Computed values

Within the study of doping limits (r2SCAN, against HSE06's band edges), hexagonal LuScO₃ in P6₃cm, #185 is found to have an E_F − E_V at the p-type doping limit of 0.84 eV.

cubic Sc₃GaO₆ in Ia3̄, #206 was studied in the study of doping limits (r2SCAN, against HSE06's band edges), where its E_F − E_V at the p-type doping limit equals 0.94 eV and its n-type doping limit below the CBM equals 0.21 eV.

ilmenite-type LiNbO3 in R-3 was studied in the study of doping limits (r2SCAN, against HSE06's band edges), where its E_F − E_V at the p-type doping limit equals 2.42 eV, its n-type doping limit below the CBM equals 0.83 eV and its lesser of the p-type doping limit above E_V and the n-type doping limit below E_C equals 0.83 eV.

Within the study of doping limits (r2SCAN, against HSE06's band edges), hexagonal In₂SeS₂ in P6₁, #169 is found to have an E_F − E_V at the p-type doping limit of 0.81 eV, an n-type doping limit below the CBM of -0.22 eV and a lesser of the p-type doping limit above E_V and the n-type doping limit below E_C of -0.22 eV.

Within the study of doping limits (r2SCAN, against HSE06's band edges), orthorhombic CuHgSeCl in Pbam, #55 is found to have an E_F − E_V at the p-type doping limit of 0.08 eV.

cubic BaSrMgTeO₆ in F4̄3m, #216 was studied in the study of doping limits (r2SCAN, against HSE06's band edges), where its E_F − E_V at the p-type doping limit equals 0.77 eV.

Within the study of doping limits (r2SCAN, against HSE06's band edges), CdInSbTe in Pmn21 is found to have an E_F − E_V at the p-type doping limit of 0.00 eV.

Within the study of doping limits (r2SCAN, against HSE06's band edges), chalcopyrite CuAlSe2 in I-42d is found to have an E_F − E_V at the p-type doping limit of -0.29 eV, an n-type doping limit below the CBM of 1.14 eV and a larger of the n-type and p-type doping limits of 1.14 eV.